a 5-atom Mo cluster on α-cristobalite SiO2(101) with 4.9 F per nm², lowest heaped or upright form
functional: r2SCAN+rVV10
shortest Mo-Mo distance within the cluster: 2.20 Å
shortest distance to a surface F atom: 2.18 Å
net Bader charge on the cluster: 1.00 e
net Hirshfeld spin moment on the cluster: 0.1 μB
adhesion energy against the free cluster frozen in this shape (positive if bound): 2.59 eV

Mo_3 on clean GaAs(110), lowest-energy configuration found, surface reaction allowed
functional: r2SCAN+rVV10
remark: it reacts with the surface, and a lower structure may well be missing
shortest Mo-Mo distance within the cluster: 2.20 Å
shortest distance to a surface Ga atom: 2.48 Å
net Bader charge on the cluster: 1.44 e
net Hirshfeld spin moment on the cluster: 0.1 μB
adhesion energy against the free cluster frozen in this shape (positive if bound): 8.29 eV

a 5-atom Mo cluster on θ-TaN(0001), with a full layer of NH in the places of the next N, lowest heaped or upright form
functional: GGA-PBEsol
remark: an idealized termination
shortest Mo-Mo distance within the cluster: 2.19 Å
shortest distance to a surface N atom: 2.02 Å
net Bader charge on the cluster: 1.70 e
net Hirshfeld spin moment on the cluster: 0.0 μB
adhesion energy against the free cluster frozen in this shape (positive if bound): 6.33 eV

Mo5 cluster on Co(0001), lowest in energy among the flat-lying isomers
functional: RPBE
shortest Mo-Mo distance within the cluster: 2.25 Å
shortest distance to a surface Co atom: 2.42 Å
net Bader charge on the cluster: 0.88 e
net Hirshfeld spin moment on the cluster: 0.3 μB
adhesion energy against the free cluster frozen in this shape (positive if bound): 11.37 eV

cluster of 5 Mo atoms on a MoSe2 monolayer, most favorable stacked or standing-up configuration
functional: r2SCAN+rVV10
shortest Mo-Mo distance within the cluster: 2.27 Å
shortest distance to a surface Se atom: 2.49 Å
net Bader charge on the cluster: 1.15 e
net Hirshfeld spin moment on the cluster: 1.8 μB
adhesion energy against the free cluster frozen in this shape (positive if bound): 4.42 eV

5-atom Mo cluster on hydroxylated monoclinic HfO2(-111), with 2.3 terminal OH and 2.3 bridging OH per nm², most favorable stacked or standing-up configuration
functional: r2SCAN+rVV10
shortest Mo-Mo distance within the cluster: 2.24 Å
shortest distance to a surface O atom: 2.14 Å
net Bader charge on the cluster: 0.82 e
net Hirshfeld spin moment on the cluster: 0.0 μB
adhesion energy against the free cluster frozen in this shape (positive if bound): 6.39 eV

2-atom Mo cluster on bare CoSi2(111), ending in a Si-Co-Si trilayer, lowest in energy among the flat-lying isomers
functional: r2SCAN+rVV10
remark: the flat form isn't level
shortest Mo-Mo distance within the cluster: 2.36 Å
shortest distance to a surface Co atom: 2.36 Å
net Bader charge on the cluster: 0.63 e
net Hirshfeld spin moment on the cluster: 0.6 μB
adhesion energy against the free cluster frozen in this shape (positive if bound): 7.78 eV

Mo_5 on clean TaC(100), most favorable stacked or standing-up configuration
functional: r2SCAN+rVV10
shortest Mo-Mo distance within the cluster: 2.46 Å
shortest distance to a surface C atom: 2.04 Å
net Bader charge on the cluster: 0.76 e
net Hirshfeld spin moment on the cluster: 0.0 μB
adhesion energy against the free cluster frozen in this shape (positive if bound): 13.27 eV

supported Mo_5 cluster on hydroxylated α-Al2O3(0001) at a bridging-OH density of 15.3 nm⁻², lowest in energy among the flat-lying isomers
functional: r2SCAN+rVV10
remark: the flat form may be barely stable, or a saddle; its magnetic state differs between methods; the flat form isn't level
shortest Mo-Mo distance within the cluster: 2.14 Å
shortest distance to a surface O atom: 2.31 Å
net Bader charge on the cluster: 0.33 e
net Hirshfeld spin moment on the cluster: 5.5 μB
adhesion energy against the free cluster frozen in this shape (positive if bound): 2.71 eV

Mo2 cluster on W(110), lowest in energy among the flat-lying isomers
functional: r2SCAN+rVV10
shortest Mo-Mo distance within the cluster: 2.43 Å
shortest distance to a surface W atom: 2.45 Å
net Bader charge on the cluster: -0.15 e
net Hirshfeld spin moment on the cluster: 0.0 μB
adhesion energy against the free cluster frozen in this shape (positive if bound): 8.75 eV

Mo_3 on clean AlN(10-10), most favorable stacked or standing-up configuration
functional: r2SCAN+rVV10
shortest Mo-Mo distance within the cluster: 2.11 Å
shortest distance to a surface N atom: 2.35 Å
net Bader charge on the cluster: -0.06 e
net Hirshfeld spin moment on the cluster: 1.9 μB
adhesion energy against the free cluster frozen in this shape (positive if bound): 5.40 eV

6-atom Mo cluster on TiN(111), with a full layer of O in the places of the next N, and H on one O in three, most favorable stacked or standing-up configuration
functional: r2SCAN+rVV10
remark: an idealized termination
shortest Mo-Mo distance within the cluster: 2.33 Å
shortest distance to a surface O atom: 2.16 Å
net Bader charge on the cluster: 1.50 e
net Hirshfeld spin moment on the cluster: 0.0 μB
adhesion energy against the free cluster frozen in this shape (positive if bound): 5.25 eV

a 6-atom Mo cluster on bare β-Si3N4(0001), lowest flat-lying form
functional: r2SCAN+rVV10
remark: the surface is metastable, as it has a lower form; the flat form isn't level
shortest Mo-Mo distance within the cluster: 2.17 Å
shortest distance to a surface N atom: 1.99 Å
net Bader charge on the cluster: 3.87 e
net Hirshfeld spin moment on the cluster: 4.1 μB
adhesion energy against the free cluster frozen in this shape (positive if bound): 20.91 eV

Mo_6 cluster on a 1T-PtSe2 monolayer, most favorable stacked or standing-up configuration
functional: r2SCAN+rVV10
shortest Mo-Mo distance within the cluster: 2.43 Å
shortest distance to a surface Se atom: 2.43 Å
net Bader charge on the cluster: 1.78 e
net Hirshfeld spin moment on the cluster: 0.5 μB
adhesion energy against the free cluster frozen in this shape (positive if bound): 7.55 eV

a 3-atom Mo cluster on bare NiAl(110), lowest heaped or upright form
functional: r2SCAN+rVV10
shortest Mo-Mo distance within the cluster: 2.19 Å
shortest distance to a surface Ni atom: 2.47 Å
net Bader charge on the cluster: 0.11 e
net Hirshfeld spin moment on the cluster: 1.7 μB
adhesion energy against the free cluster frozen in this shape (positive if bound): 6.01 eV

cluster of 6 Mo atoms on Mo(110), most favorable stacked or standing-up configuration
functional: r2SCAN+rVV10
shortest Mo-Mo distance within the cluster: 2.32 Å
shortest distance to a surface Mo atom: 2.40 Å
net Bader charge on the cluster: -0.36 e
net Hirshfeld spin moment on the cluster: 0.0 μB
adhesion energy against the free cluster frozen in this shape (positive if bound): 20.41 eV

Mo6 cluster on Ir(111), lowest in energy among the flat-lying isomers
functional: r2SCAN+rVV10
shortest Mo-Mo distance within the cluster: 2.57 Å
shortest distance to a surface Ir atom: 2.49 Å
net Bader charge on the cluster: 2.78 e
net Hirshfeld spin moment on the cluster: 0.0 μB
adhesion energy against the free cluster frozen in this shape (positive if bound): 21.64 eV

a 3-atom Mo cluster on bare Si(100), with buckled dimers (p(2×2)), lowest heaped or upright form
functional: r2SCAN+rVV10
remark: may include a change of the surface itself; an atom lies within the surface
shortest Mo-Mo distance within the cluster: 2.19 Å
shortest distance to a surface Si atom: 2.48 Å
net Bader charge on the cluster: 1.17 e
net Hirshfeld spin moment on the cluster: 0.1 μB
adhesion energy against the free cluster frozen in this shape (positive if bound): 9.52 eV

Mo_2 on clean ZrN(100), lowest in energy among the flat-lying isomers
functional: r2SCAN+rVV10
shortest Mo-Mo distance within the cluster: 2.15 Å
shortest distance to a surface N atom: 2.10 Å
net Bader charge on the cluster: -0.46 e
net Hirshfeld spin moment on the cluster: 1.0 μB
adhesion energy against the free cluster frozen in this shape (positive if bound): 4.54 eV

Mo_4 on clean MgO(100), most favorable stacked or standing-up configuration
functional: r2SCAN+rVV10
remark: the heaped form may be barely stable, or a saddle
shortest Mo-Mo distance within the cluster: 2.06 Å
shortest distance to a surface O atom: 2.15 Å
net Bader charge on the cluster: -0.12 e
net Hirshfeld spin moment on the cluster: 1.8 μB
adhesion energy against the free cluster frozen in this shape (positive if bound): 2.93 eV

cluster of 2 Mo atoms on a MoTe2 monolayer, lowest in energy among the flat-lying isomers
functional: r2SCAN+rVV10
shortest Mo-Mo distance within the cluster: 2.03 Å
shortest distance to a surface Te atom: 2.89 Å
net Bader charge on the cluster: 0.37 e
net Hirshfeld spin moment on the cluster: 0.2 μB
adhesion energy against the free cluster frozen in this shape (positive if bound): 1.37 eV

Mo_5 on clean GaN(10-10), lowest in energy among the flat-lying isomers
functional: r2SCAN+rVV10
shortest Mo-Mo distance within the cluster: 2.19 Å
shortest distance to a surface N atom: 1.97 Å
net Bader charge on the cluster: 1.94 e
net Hirshfeld spin moment on the cluster: 1.9 μB
adhesion energy against the free cluster frozen in this shape (positive if bound): 12.04 eV

Mo_3 on clean InP(110), lowest-energy configuration found, surface reaction allowed
functional: r2SCAN+rVV10
remark: may include a change of the surface itself; an atom lies within the surface; it reacts with the surface, and a lower structure may well be missing
shortest Mo-Mo distance within the cluster: 2.76 Å
shortest distance to a surface P atom: 2.26 Å
net Bader charge on the cluster: 2.15 e
net Hirshfeld spin moment on the cluster: 0.0 μB
adhesion energy against the free cluster frozen in this shape (positive if bound): 10.50 eV

graphene with an adsorbed Mo_3 cluster, lowest in energy among the flat-lying isomers
functional: r2SCAN+rVV10
shortest Mo-Mo distance within the cluster: 2.23 Å
shortest distance to a surface C atom: 2.23 Å
net Bader charge on the cluster: 1.09 e
net Hirshfeld spin moment on the cluster: 1.1 μB
adhesion energy against the free cluster frozen in this shape (positive if bound): 2.02 eV